Rh(CH$_{2}$CHCH$_{2}$)(CO)$_{2}$* dissociation to Rh(CH$_{2}$CHCH)(CO)$_{2}$* + H* on NH/Rh(211) with 7.5 NH species/nm², supercell area of 1.07 nm²
functional: rev-vdW-DF2
remark: this method missed its lab check on clean surfaces' barriers; the layer rearranges into a higher form than its reference, and a lower one may exist
activation energy (E$_{a}$) relative to the adsorbed reactant state: 1.09 eV
TS energy vs. gas-phase reactant: -1.11 eV

surface reaction cyclo[CH(SiI$_{2}$)CHCHCHCH]* -> cyclo[CH(SiI)CHCHCHCH]* + I* on the (110) face of tetragonal MoSi$_{2}$, Mo/Si-terminated
functional: rev-vdW-DF2
remark: this method missed its lab check; the saddle has no imaginary mode on a rigid slab
activation energy (E$_{a}$) relative to the adsorbed reactant state: 0.48 eV

Co(CH$_{3}$CH(CH$_{3}$)NC(CH$_{2}$)NCH(CH$_{3}$)CH$_{3}$)* dissociating to Co* + CH$_{3}$CH(CH$_{3}$)NC(CH$_{2}$)NCH(CH$_{3}$)CH$_{3}$* on CoSi$_{2}$(110) terminated by both Co and Si
functional: r²SCAN+rVV10//rev-vdW-DF2
remark: the same calculation in rev-vdW-DF2 missed its lab check; the saddle has no imaginary mode on a rigid slab; the barrier may be too low, as DFT didn't follow the whole path
activation energy (E$_{a}$) relative to the adsorbed reactant state: 1.06 eV

Ni(CH$_{2}$CHCH$_{2}$)$_{2}$(ads) → Ni(CH$_{2}$CHCH$_{2}$)(CH$_{2}$CHCH)(ads) + H(ads) on Si-terminated NiSi$_{2}$(111), N(CH$_{3}$)$_{2}$-precovered at 2.6 nm⁻², supercell area of 1.15 nm²
functional: r²SCAN+rVV10//rev-vdW-DF2
remark: the same calculation in rev-vdW-DF2 missed its lab check on clean surfaces' barriers
activation energy (E$_{a}$) relative to the adsorbed reactant state: 1.23 eV
TS energy vs. gas-phase reactant: -1.13 eV
change in transition-state energy from the clean surface, with both energies relative to the gas: 0.66 eV